First-principles data

With HSE06+SOC, we obtain for holes in sulvanite Cu3NbTe4 in P-43m an absolute Seebeck coefficient S(T = 300 K) at doping level N = 1e+18 cm⁻³ of 444 μV K⁻¹, an absolute Seebeck coefficient S(T = 300 K) at doping level N = 1e+19 cm⁻³ of 251 μV K⁻¹, an absolute Seebeck coefficient S(T = 300 K) at doping level N = 1e+20 cm⁻³ of 96 μV K⁻¹ and an absolute Seebeck coefficient S(T = 300 K) at doping level N = 1e+21 cm⁻³ of 36 μV K⁻¹. With r2SCAN+SOC, we obtain for β-ZnP2 in P21/c (remark: The undoped crystal's own electrons and holes change the coefficient by 10 μV/K or more up to 10¹⁸ per cm³ at 900 K, and the second set's often at heavier doping and lower temperature too. Those values hang on the gap, and on giving electrons and holes the same relaxation time. r2SCAN usually makes a gap too narrow. HSE06 gives these bands a gap of 1.45 eV) an intrinsic thermopower at 600 K with a scattering rate proportional to the density of states of -166 μV K⁻¹ and an intrinsic thermopower at 900 K with a scattering rate proportional to the density of states of -7 μV K⁻¹.